Computed values

compound; space group; method; E_f [eV/atom]
La8PdSn2; No. 12; PBEsol; -0.5